First-principles data

GeSi$_{4}$ [C2/m, no. 12] by MACE-MPA-0 (machine-learned potential) -> volume per atom 21.0 Å^3/atom